[PBE+D3(BJ)] ordered SnS₁.₂₅Se₀.₇₅ (space group Cm), free-standing 2D crystal, 1 layer (remark: doubtful): IP = 6.08 eV
[DFT-r2SCAN] rock-salt MgS (space group Fm-3m), P_S center, 1 in 27: cell spin magnetic moment = 1 μB, largest single-site spin moment (m_max) = 0.355 μB
[DFT-PBEsol] ordered Si₀.₅Ge₂.₅N₄ (space group Pm), O_N center (site 4 of 8), 1 in 16: computed largest gap near EF = 1.670 eV, computed highest occupied to lowest unoccupied eigenvalue gap = 0.000 eV
[DFT (LDA)] Sn₂SSe₂Te (space group Pm), free-standing 2D crystal, 2 layers (remark: doubtful): work function φ = 5.66 eV
[SevenNet-l3i5 (machine-learned potential)] Sc₂YN₃ (space group I4/mmm), C_N center (next to 5 Sc and 1 Y), 1 in 15: substitution energy E_sub = 3.10 eV
[r2SCAN+rVV10] HfZrC2 (space group R-3m), B substituting for C, 1 in 32 (remark: doubtful: the k-mesh, or the interpolation on it, may be too coarse): density of states N(E) averaged over approximately EF ± 0.4 eV = 0.110 states/eV per atom
[DFT-PBEsol] ordered Hg₀.₅Zn₀.₅O (space group R3m), V_Hg× center, 28-atom cell: cell spin magnetic moment = 1.964 μB, largest single-site spin moment (m_max) = 0.218 μB
[optB88-vdW] Al₁₂Nb (space group Im-3), V_Al× center, 26-atom cell, Al-rich (remark: doubtful: it includes the strain energy of another functional's geometry): E_form = 1.22 eV